Simulation summary

## Sn4AsTe7 in P-3m1
r2SCAN+rVV10 results
σ_abs/V for a small spherical nanoparticle in water at λ = 400–700 nm: 11 μm²/μm³
σ_abs/V for a small spherical nanoparticle in water at λ = 700–1350 nm: 3.9 μm²/μm³

## CaRhSb2 in P4/nmm
r²SCAN results
σ_abs/V for a small spherical nanoparticle in water at λ = 400–700 nm: 24 μm²/μm³
σ_abs/V for a small spherical nanoparticle in water at λ = 700–1350 nm: 4.7 μm²/μm³

## Zr6FeGe2 in P-62m
r²SCAN results
σ_abs/V for a small spherical nanoparticle in water at λ = 400–700 nm: 15 μm²/μm³
σ_abs/V for a small spherical nanoparticle in water at λ = 700–1350 nm: 5.2 μm²/μm³

## La4SbTe2S in P2/m, monoclinic
r2SCAN+rVV10 results
σ_abs/V for a small spherical nanoparticle in water at λ = 400–700 nm: 12 μm²/μm³
σ_abs/V for a small spherical nanoparticle in water at λ = 700–1350 nm: 19 μm²/μm³

## LaScPd5Si2 in P4/mmm, tetragonal
r²SCAN results
σ_abs/V for a small spherical nanoparticle in water at λ = 400–700 nm: 18 μm²/μm³
σ_abs/V for a small spherical nanoparticle in water at λ = 700–1350 nm: 4.4 μm²/μm³

## Ti3InGa2 in P4/mmm, tetragonal
r²SCAN results
σ_abs/V for a small spherical nanoparticle in water at λ = 400–700 nm: 15 μm²/μm³
σ_abs/V for a small spherical nanoparticle in water at λ = 700–1350 nm: 6.0 μm²/μm³

## Mg2Rh2Zn in P4/mbm
r²SCAN results
σ_abs/V for a small spherical nanoparticle in water at λ = 400–700 nm: 22 μm²/μm³
σ_abs/V for a small spherical nanoparticle in water at λ = 700–1350 nm: 3.9 μm²/μm³

## MgIn12Bi3 in P4/mmm
r²SCAN results
σ_abs/V for a small spherical nanoparticle in water at λ = 400–700 nm: 6.4 μm²/μm³
σ_abs/V for a small spherical nanoparticle in water at λ = 700–1350 nm: 1.3 μm²/μm³

## Ta in Im-3m
r²SCAN results
σ_abs/V for a small spherical nanoparticle in water at λ = 400–700 nm: 19 μm²/μm³
σ_abs/V for a small spherical nanoparticle in water at λ = 700–1350 nm: 3.6 μm²/μm³

## Rh2AuIn in P4/mmm, tetragonal
r²SCAN results
σ_abs/V for a small spherical nanoparticle in water at λ = 400–700 nm: 17 μm²/μm³
σ_abs/V for a small spherical nanoparticle in water at λ = 700–1350 nm: 4.9 μm²/μm³

## K2TeCl5 in Cmcm, orthorhombic
r2SCAN+rVV10 results
σ_abs/V for a small spherical nanoparticle in water at λ = 400–700 nm: 2.4 μm²/μm³
σ_abs/V for a small spherical nanoparticle in water at λ = 700–1350 nm: 25 μm²/μm³

## NiPd3Ga2 in Ibam, orthorhombic
r²SCAN results
σ_abs/V for a small spherical nanoparticle in water at λ = 400–700 nm: 18 μm²/μm³
σ_abs/V for a small spherical nanoparticle in water at λ = 700–1350 nm: 7.6 μm²/μm³

## SrAu4Al in Cmcm, orthorhombic
r²SCAN results
σ_abs/V for a small spherical nanoparticle in water at λ = 400–700 nm: 25 μm²/μm³
σ_abs/V for a small spherical nanoparticle in water at λ = 700–1350 nm: 2.8 μm²/μm³

## Y2Pd3 in Cmce, orthorhombic
r²SCAN results
σ_abs/V for a small spherical nanoparticle in water at λ = 400–700 nm: 16 μm²/μm³
σ_abs/V for a small spherical nanoparticle in water at λ = 700–1350 nm: 6.9 μm²/μm³

## Ca2Ni2Ge3 in Cmcm, orthorhombic
r²SCAN results
σ_abs/V for a small spherical nanoparticle in water at λ = 400–700 nm: 15 μm²/μm³
σ_abs/V for a small spherical nanoparticle in water at λ = 700–1350 nm: 6.6 μm²/μm³

## MgPdAuSn in F-43m, cubic
r²SCAN results
σ_abs/V for a small spherical nanoparticle in water at λ = 400–700 nm: 14 μm²/μm³
σ_abs/V for a small spherical nanoparticle in water at λ = 700–1350 nm: 6.6 μm²/μm³